Calculated properties

With ωB97M-V//PBE0-D3(BJ), we obtain for the gas-phase reaction SnCl2(OiPr)2 → SnCl(OiPr)2 + Cl a BDE at 298 K of 365.1 kJ/mol, a reaction Gibbs free energy at 298 K and 1 bar of 319 kJ/mol, a reaction Gibbs free energy at 500 K and 1 bar of 287 kJ/mol and a reaction Gibbs free energy at 700 K and 1 bar of 255 kJ/mol.

Calculations on dissociative ionization of gaseous CF2CFCF2 into CF2CFCF + F⁺ + 2 e⁻ by electron impact (parent molecule: pentafluoroallyl radical) with PBE0-D3(BJ)//ωB97X-D3(BJ) (remark: not checked against measurements) yield a thermochemical onset at 0 K of 22.01 eV.

Calculations on the reaction Ru(cyclo[CH2CHCHCHCHCH])* → Ru* + cyclo[CH2CHCHCHCHCH]* on Ru(0001) precovered with 9.8 O per nm² (1.02 nm² surface supercell) with r²SCAN+rVV10//rev-vdW-DF2 (remark: this method puts whole depositions too far uphill; the layer rearranges into a higher form than its reference, and a lower one may exist; an adsorbed state may be short-lived) yield a reaction energy for separately adsorbed reactants and products of 0.72 eV.

Calculations on a surface Rh atom (bonded to 9 Rh, and to O of the adsorbate; 0.1 Å above the adsorbate-free surface's top heavy atom) beside intact adsorbed EtOH on clean Rh(111) (adsorbate coverage of 1.01 per nm²) with PBEsol ΔSCF on r²SCAN+rVV10 geometries yield a BE(Rh 3d5/2) relative to the Fermi edge with single-line experimental calibration of 307.01 eV and a ΔBE(Rh 3d5/2) vs. the substrate peak of -0.21 eV.

With HSE06 + Boltzmann transport with a constant relaxation time, we obtain for Pt5AlP [P4/mmm] (r2SCAN structure) (remark: the same calculation in r2SCAN missed its lab check on Hall coefficients for a constant mean free path; a component's sign depends on the scattering that is assumed) a low-field Hall coefficient R_0 for H ∥ a at T = 295 K of 11.0 ×10⁻¹⁰ m³/C, an ordinary weak-field Hall coefficient at 295 K with the field along the c axis (negative for electron-like carriers) of 1.93 ×10⁻¹⁰ m³/C and a low-field ordinary Hall constant at 295 K, averaged over field directions (positive if hole-like) of 8.00 ×10⁻¹⁰ m³/C.

With r2SCAN, we obtain for the V(O)-V(O) associate in c-indium oxide (q = +2) (remark: such values missed their lab check) an initial-state O 1s core-level shift ΔE_B with respect to the perfect crystal for the atom at 3.1 Å from the defect centre of 0.46 eV, an O 1s ΔBE (initial state, defective minus perfect crystal, 2-atom average at 3.2 Å from the defect center) of 0.86 eV, an O 1s ΔBE (initial state, defective minus perfect crystal, 2-atom average at 3.3 Å from the defect center) of 1.10 eV, an O 1s ΔBE (initial state, defective minus perfect crystal, 2-atom average at 3.9 Å from the defect center) of 1.01 eV and an O 1s ΔBE (initial state, defective minus perfect crystal, 2-atom average at 4.0 Å from the defect center) of 0.96 eV.

Calculations on N2 adsorbed on the Si-terminated Mo5Si3(110) surface with r²SCAN+rVV10//rev-vdW-DF2 (remark: the same calculation in rev-vdW-DF2 missed its lab check on binding energies) yield a harmonic Gibbs free energy of adsorption at 10 Pa and 200 °C of 0.61 eV, a harmonic Gibbs free energy of adsorption at 10 Pa and 300 °C of 0.84 eV and a harmonic Gibbs free energy of adsorption at 10 Pa and 400 °C of 1.06 eV.

Calculations on a polar o-phase (Pca21) Hf0.5Zr0.5O2 (111) film with 5 layers of metal ions and vacuum on both sides (polar axis c, Hf and Zr in alternate planes, with 1 × (O replaced by N on the positive face and O replaced by F on the negative face) per 45 Å² cell) with r²SCAN+rVV10 (remark: not checked against measurements) yield a mean M–(μ_2-O) bond distance on the face with positive bound charge of 2.05 Å, a mean Bader charge q_B of μ_2-O at the surface on the positive side of the polarization of -1.31 e, a mean M–(μ_3-O) bond distance on the face with positive bound charge of 2.15 Å, a mean Bader charge q_B of μ_3-O at the surface on the positive side of the polarization of -1.34 e, a mean M–(μ_4-O) bond distance on the face with positive bound charge of 2.17 Å and a mean Bader charge q_B of μ_4-O at the surface on the positive side of the polarization of -1.35 e.

With r²SCAN+rVV10, we obtain for the band of the scissor of CH2 bonded to C and N (mixed with the antisymmetric deformation of CH3 bonded to N; antisymmetric deformation of CH3 bonded to C; 2 modes per cell) at the reacting site after the step N-H* + Hf(NEtMe)4 → N-Hf(NEtMe)3* + HNEtMe on NH2-terminated α-cristobalite SiO2(101) (4.9 NH2/nm²) (1.6 nm² supercell) (remark: such values missed their lab check in r2SCAN+rVV10; one of several forms of this termination; the product may have lower forms) an intensity-weighted band centre (harmonic) of 1495 cm⁻¹ and a harmonic band position after H → D exchange of 1089 cm⁻¹.

Calculations on the gas-phase reaction Ru(C2H5)Cp(CO) + Si(OH)2(OSiH3)2 → RuH(OSi(OH)(OSiH3)2)(C2H5)Cp(CO) (second reactant: a molecular model of a geminal silanol; surface modeled: silica) with PW6B95-D3(BJ)//ωB97X-D3(BJ) (remark: not checked against measurements; a species has a lower, rearranged form) yield a reaction enthalpy ΔH_r (298 K) of 24.6 kJ/mol.

Calculations on antipolar Pbca-Hf0.5Zr0.5O2 with 3.12% of the host cations replaced by magnesium and 1.56% of the oxygen sites left vacant to compensate (+2% biaxial strain relative to the polar phase's (001) plane, lowest-energy orientation for this phase, one Zr16Hf15MgO63 SQS cell) with r²SCAN+rVV10 yield a cell volume normalised by the number of cation sites of 33.93 Å³ and a half the trace of the in-plane stress tensor (tensile positive) of 6.8 GPa.

Calculations on an extra Cu atom in amorphous Y2O3 (charge 0, mean over cells' lowest sites) with r2SCAN (remark: not checked against measurements; a learned potential made the glass; charge or spin leaves the guest in some cells; the glass settled further in some cells) yield a solution energy referenced to bulk Cu of 1.58 eV and a solution energy relative to a free copper atom of -2.32 eV.

Calculations on gaseous Ni(CO)2(OH2) (name: aquadicarbonylnickel) with CCSD(T)//ωB97X-D3(BJ) (remark: not checked against measurements; a large triples correction) yield an IP_vert of 7.74 eV and an IE_ad of 7.16 eV.

Calculations on the Ge–Si oxidation reaction between HO2⁻ and the GeH2(OH)–SiH3 molecular cluster model of SiGe in aqueous solution (microsolvated by 3 additional H2O, c(etchant) = 1 mol/L, oxidation in multiple steps) with LC-ωPBE-D3(BJ)/SMD//B3LYP-D4 (remark: this method missed its lab check; ωB97M-V's barriers for Ge and SiGe are far above those from measured etch rates) yield a maximum Gibbs energy rise from the reactants or any minimum to a later transition state at 25 °C of 59.0 kJ/mol and a log10 of the pseudo-first-order Eyring rate constant per bond in s⁻¹ at 25 °C and 1 mol/L etchant of 2.5.

Calculations on tricarbonyl(trimethylenemethane)ruthenium adsorbed on amorphous Al2O3 with 7.2×10¹⁴ OH/cm² (1.11 nm² surface unit cell) with transition-state theory on r²SCAN+rVV10 (remark: not checked against measurements; one patch of a glass that a learned potential made; the slab has a lower form) yield an Arrhenius activation energy of molecular desorption at 250 °C of 0.67 eV, a log10(A_des / s⁻¹) for molecular desorption at 250 °C of 17.4, a lg(k_des/s⁻¹), molecular desorption, T = 150 °C of 9.4, a lg(k_des/s⁻¹), molecular desorption, T = 250 °C of 11.0, a lg(k_des/s⁻¹), molecular desorption, T = 350 °C of 12.0 and a lg(k_des/s⁻¹), molecular desorption, T = 450 °C of 12.7.

Calculations on the V(Al) defect in wurtzite aluminum nitride [P6_3mc, no. 186] (net spin moment: 2 μB for charge -1, 1 μB for charge -2) with HISS (remark: from an extrapolated curve; such barriers missed their lab check, and real ones can be far lower) yield a height of the crossing point above the initial-state minimum in the configuration coordinate diagram, electron capture at q = -1 of 2.13 eV and a height of the crossing point above the initial-state minimum in the configuration coordinate diagram, hole capture at q = -2 of 1.38 eV.

Calculations on W diffusing interstitially in tetragonal Ti2CN [I4_1/amd, no. 141] (ordered alloy) with PBEsol on r²SCAN geometries (remark: not checked against measurements) yield an E_m along [100] of 1.25 eV, an E_m (3D) of 1.53 eV, a formation energy of the highest transition state for W migration, referenced to bulk W of 11.57 eV, an energy of the true interstitial relative to the lowest-energy configuration, in which it occupies a host site of 0.15 eV and an activation energy for migration as a true interstitial, with no stop on a host atom's site of 1.38 eV.

Calculations on the V(Al) defect in cubic platinum dialuminide [Fm-3m, no. 225] with r²SCAN + defect scattering theory (remark: not checked against measurements; spin-orbit coupling would change it; may not be converged with the cell's size) yield a specific residual resistivity (dilute limit) of 6.64 μΩ cm per at.%.

Calculations on tricarbonyl(trimethylenemethane)ruthenium adsorbed on a full inhibitor layer of acetic acid (bound by AcOH + OH* → C2H3O2* + H2O; 3.9 per nm²) on amorphous Ta2O5 with 4.7×10¹⁴ OH/cm² (1.27 nm² surface unit cell) with ωB97M-V//r²SCAN+rVV10 (remark: not checked against measurements; one patch of a glass that a learned potential made; the slab has a lower form) yield a molecular E_ads, negative for exothermic adsorption of -0.94 eV.

With HSE06 on r²SCAN geometries, we obtain for an O atom (bonded to 1 In and 3 Zn at 1.96 to 2.23 Å) in amorphous 1:3:6 indium-gallium-zinc oxide (quenched sample no. 2, free of defects) (remark: such values missed their lab check; a learned potential made the glass) a NQCC C_Q for ¹⁷O of -2.81 MHz.

Calculations on the reaction Hf(N(CH3)2)N* → Hf(N(CH3)2)* + N* on Hf/N-terminated HfN(100) with optB88-vdW//rev-vdW-DF2 (remark: this method puts whole depositions too far uphill; the program warned about an electronic state) yield a reaction energy for separately adsorbed reactants and products of 2.71 eV.

With HISS, we obtain for H interstitial near the nitrided SiO2/4H-SiC interface on the polar faces (in amorphous SiO2, 1.2 Å from interface 2 (nitrided SiO2 on C-face 4H-SiC(000-1)), bonded to 1 N for q = +1 and 1 C for q = -1) (remark: one site in one model; shallow levels aren't counted; probably a metastable form) a stable charge state at the VBM of 4H-SiC of 1 e and a stable charge state for E_F at the 4H-SiC conduction band minimum of -1 e.

Calculations on the etch step CH3Cl(g) → CH3 (on 1 O) + Cl (on 1 W) (CH3Cl breaking its C-Cl bond) on WO3(001) (monoclinic phase, bare surface) (surface unit cell of 1.08 nm²) with RPBE//r²SCAN+rVV10 (remark: not checked against measurements) yield an energy barrier from the adsorbed state of 1.96 eV, a ΔE_TS (relative to the separated reactants) of 2.12 eV, a reverse activation energy of 1.38 eV and a largest cumulative energy rise between any state and a later one on the reaction pathway of 2.12 eV.

With HISS, we obtain for O vacancy in the vicinity of the a-Al2O3/a-HfO2 interface (at a depth of 1.9 Å in amorphous Al2O3 from interface 2, with 3 Al and 1 Hf nearest neighbors, E_F = E_VBM of a-HfO2, relative to molecular O2) (remark: one site in one model; not checked against measurements) a formation energy, charge state 0 of 6.50 eV.